Calculated properties

the reaction SiF2* → SiF* + F* on Co/Si-terminated CoSi2(110) by rev-vdW-DF2 (remark: not checked against measurements) -> reaction energy at infinite separation of the adsorbed species -0.14 eV
otherwise H-terminated Si(111), reaction F* + H* → HF(g) (recombinative desorption) at two neighbouring top atoms (Si-F and Ge-H), 1.15 nm² cell by r2SCAN+rVV10 (remark: not checked against measurements; a state with two lone dangling bonds may have a lower, spin-polarized form) -> ΔE_rxn (separated products) 3.07 eV